According to r²SCAN+rVV10, P-6m2 NbN(10-10) on Pmc21 AlInN2(010) [wurtzite (10-10)] has a shortest interatomic distance across the interface of 1.92 Å and a dipole-induced potential shift at the interface of 1.98 eV.
At the r²SCAN+rVV10 level, Si$_2$N$_2$O(010) covered by V$_2$AlC(0001) shows a shortest interatomic distance across the interface of 2.11 Å and a dipole-induced potential shift at the interface of -0.01 eV.
According to r²SCAN+rVV10, Ta$_5$B$_6$(010) covered by TmAu(100) has a shortest interatomic distance across the interface of 2.52 Å.
At the r²SCAN+rVV10 level, AlInN$_2$(100) [wurtzite (11-20)] covered by Cr$_3$C$_2$(001) shows a shortest interatomic distance across the interface of 1.91 Å and a dipole-induced potential shift at the interface of 1.17 eV.
At the r²SCAN+rVV10 level, InSe(0001) (P6$_3$/mmc) covered by TaN(10$\bar{1}$0) (P$\bar{6}$m2) shows a shortest interatomic distance across the interface of 3.26 Å and a dipole-induced potential shift at the interface of 0.03 eV.
According to r²SCAN+rVV10, P-6m2 WN(10-10) on P21/c Ba3P14(011) has a shortest interatomic distance across the interface of 2.51 Å and a dipole-induced potential shift at the interface of 0.90 eV.
According to r²SCAN+rVV10, AlSb(110) covered by Ir$_3$Ge$_7$(110) has a shortest interatomic distance across the interface of 2.42 Å and a dipole-induced potential shift at the interface of 0.13 eV.
According to r²SCAN+rVV10, ScAl$_3$N$_4$(010) [wurtzite (11-20)] covered by ScSi(111) has a shortest interatomic distance across the interface of 2.02 Å and a dipole-induced potential shift at the interface of 1.04 eV.